Computed values

* tetragonal HfCo2Ge [P4/mmm]: PBEsol calculated band gap 0.00 eV
* Al2VSbO8 [P3m1], 1 + 1 superlattice: PBE volume 22.8 Å³ per atom
* TaNbMo2S8 [Pm], 1 + 1 superlattice: GFN1-xTB (tight binding) bulk modulus 57 GPa
* tetragonal MgCuCo2N [P4/mmm], 2 + 2 superlattice: PBE (remark: doubtful: the cell may not be fully relaxed) density of states within about 0.4 eV of the Fermi level 0.960 states/eV per atom, spin polarisation near the Fermi level -49.16 %, largest spin moment on one atom 1.769 μB